Simulation summary

- ordered AlSb0.5P0.5 (P-4m2, No. 115): r2SCAN formation energy from the elements -0.43 eV per atom
- V6O13 (C2/m): HSE06 (remark: the magnetic order is undecided) magnetization M 0.21 μB per atom
- ZnBeO2 (Pmc2_1, No. 26): r2SCAN formation energy from the elements -2.25 eV per atom
- RbBaBr3 (R3c, No. 161): r2SCAN+rVV10 magnetization M 0.00 μB per atom
- orthoferrite SmFeO3 (Pnma, No. 62): r2SCAN (remark: 4f moments left out) maximum atomic magnetic moment μ_max 3.80 Bohr magnetons, net magnetization 0.00 T, energy of the lowest non-ferromagnetic order relative to the ferromagnetic state -290 meV per magnetic atom; vs experimental value: saturation magnetisation = 0.00842 T (orthoferrite, weak net moment of canted antiferromagnet)
- CuBSeS (Cc, No. 9): AFQMC on cohesion (with the RPA's size correction) cohesive energy from auxiliary-field quantum Monte Carlo 4.19 eV per atom, correlation fraction of the cohesive energy (E_coh^corr/E_coh) 45 %
- ZrZn (Pm-3m): r2SCAN magnetization M 0.00 μB per atom
- Ba2AgO3 (Immm), (110) surface: r2SCAN surface formation energy 0.53 J/m²
- NiPdSn2 (P-3m1, No. 164): r2SCAN average volume per atom 18.5 Å³ per atom
- tetragonal YSi2: HSE06 calculated band gap 0.00 eV; vs experimental value: YSi2 (phase not stated): band gap = 0 eV (metallic, no gap)
- NiPd7 (Fm-3m, No. 225), u: 4.5, double counting: fixed, bands: pbesol, kelvin: 600: PBEsol+DMFT at 600 K with U = 4.5 eV and a fixed double counting smaller of the magnetic-ion shares of the valence and conduction band edge states in DMFT, taken as 0 when no gap exists or a wide band sets it 0.00 %
- Nb4FeP(101) slab (P4/mcc, No. 124), spin polarisation off: PBEsol vacuum work function 4.25 eV
- V8O15 (P-1, No. 2): r2SCAN+U bulk modulus K 207 GPa
- Ti4Cu2O (Fd-3m), no spin: r2SCAN formation energy from the elements -0.96 eV per atom
- cubic double perovskite Ba2CaMoO6: r2SCAN density ρ 5.70 g/cc, E_hull (compound itself excluded from the hull) -47 meV atom⁻¹, cohesive energy 5.82 eV per atom
- Sc4FeAl3 (P4/mmm, No. 123): r2SCAN formation energy from the elements -0.36 eV per atom